crystal & space group & functional & remark & net magnetic moment μ [μ_B/atom] \\
\hline
Al6 Ga1 Sb7 & R3, rhombohedral & r2SCAN+rVV10 & - & 0.00 \\
ZrCoNiAl & F-43m & r2SCAN & - & 0.50 \\
La6Cu16Al7 & Fm-3m & r2SCAN & - & 0.00 \\
Al1 N2 Y1 & Fdd2, orthorhombic & r2SCAN & - & 0.00 \\
Mo1 O6 Y2 & C2, monoclinic & r2SCAN+U & - & 0.00 \\
Al1 As1 Ge13 Hf6 O42 & P1, triclinic & r2SCAN & - & 0.00 \\
Nb1 Re2 Ta2 & I4/mmm, tetragonal & r2SCAN & - & 0.00 \\
CuMo2O6 & P-1 & r2SCAN+U & - & 0.00 \\
In1 Li1 Te4 Zn2 & I$\bar{4}$2m, tetragonal & r2SCAN+rVV10 & - & 0.00 \\
K1 Sc6 Se3 Te6 & P$\bar{3}$1m, trigonal & r2SCAN+rVV10 & - & 0.00 \\
C2 Nb1 V1 & R$\bar{3}$m, rhombohedral & r2SCAN & the magnetic order is undecided & 0.00 \\
Cu1 Ni1 Pt4 & P3m1, trigonal & r2SCAN & - & 0.26 \\
Re1 V2 & I4/mmm, tetragonal & r2SCAN & - & 0.00 \\
Co5 Nb1 & P4/mmm, tetragonal & r2SCAN & - & 0.95 \\
Ge1 Mn1 O4 & Pnma, orthorhombic & r2SCAN+rVV10 & - & 0.00 \\
InS & I4/mmm & r2SCAN+rVV10 & - & 0.00 \\